Simulation summary

1. wurtzite AlN with 4.17% Ca and 4.17% Zr on the cation sublattice, stress-free, one quasi-random Al44Ca2Zr2N48 cell, uniform polarization reversal through the layered hexagonal structure: r²SCAN+rVV10 mean anion displacement between the two polarization states, relative to the cations 1.158 angstrom, path-averaged Z* per anion -2.98 e